DFT results

| formula | space group | case | measured | functional | remark | calculated width of the largest electronic gap close to EF [eV] | calculated occupied-unoccupied gap [eV] |
|---|---|---|---|---|---|---|---|
| orthorhombic BaLa2MgO5 | #71 | point defect Sr_Ba, on 1 of 5 sublattice sites | - | PBEsol | doubtful: it relaxed to a cell whose proportions differ from the given one's by over 8% | 2.958 | 2.958 |
| rhombohedral Al4InP3Sb2 | #160 | - | - | evGW0@PBEsol | - | 1.014 | 1.014 |
| rhombohedral Al5GaP6 | #146 | neutral point defect V_Al (site 2 of 3), 48-atom host supercell | - | evGW0@r²SCAN | - | 1.479 | 0.857 |
| chalcopyrite P2SnZn | - | point defect Bi_P, on 1 of 16 sublattice sites | undoped P2SnZn (I-42d): band gap 1.45 eV (298 K) | HSE06 | - | 1.204 | 1.204 |